We ran r2SCAN+rVV10 on a top Hf atom (originally bonded to 6 O) carrying 3 dmae (the surface has 3 H on its O atoms; dmae = 2-dimethylaminoethoxide) on clean m-HfO₂(1̄11) (1.31 nm² cell) (remark: a state may be metastable; crowded by its periodic images) and found that its Bader charge of the Hf atom is 2.73 e, its net Bader charge of all ligands is -2.07 e, its distance the Hf atom is displaced outwards is 0.15 Å, its shortest bond length between the Hf atom and the surface is 2.03 Å and its remaining back-bond count of the Hf atom to the surface is 4. When a vanadium interstitial in zinc-blende SiGe (an ordered alloy, charge +2, spin 3/2, about Td symmetry, nucleus: Si with 4 Ge at 2.39 to 2.47 Å and 1 V at 2.51 Å, 2.51 Å from the atom with the most spin, mean of 4 alike) is calculated with HSE06 (remark: the isotropic part lacks core polarization), the ²⁹Si A-tensor principal component of least magnitude is 16.2 MHz, the middle principal silicon-29 HFC value by magnitude is 16.2 MHz and the ²⁹Si HF tensor principal value Aii (largest in magnitude) is 16.6 MHz. When a freestanding 0.43-nm-thick (112̄0)-oriented thin film of Al3 Ir1 [P6₃/mmc] (2 atomic layers, 300 K, current along [1-100]) is calculated with PBEsol + non-self-consistent spin-orbit coupling on rescaled r2SCAN geometries (remark: not checked against measurements), the ballistic conductance per unit width at E − EF = -0.2 eV is 2.42 G₀/nm, the ballistic conductance per unit width at E − EF = -0.1 eV is 1.92 G₀/nm, the ballistic conductance per unit width at E − EF = +0.1 eV is 3.45 G₀/nm and the ballistic conductance per unit width at E − EF = +0.2 eV is 3.09 G₀/nm. When C on Si's site next to Zn on Si's site in diamond cubic Si [Fd-3m] (in its lowest form at each charge) is calculated with r2SCAN, the min eig(Pij), elastic dipole tensor, q = -2, EF − E_VBM = 0 (positive for expansion) is -14.6 eV, the intermediate principal double-force moment of the defect (elastic dipole, positive = expansive), charge -2, Fermi level at the top of the valence band is -14.6 eV and the P1 in the -2 charge state for EF = Ev (elastic dipole principal values ordered P1 ≥ P2 ≥ P3, positive for dilatation of the crystal) is -12.5 eV.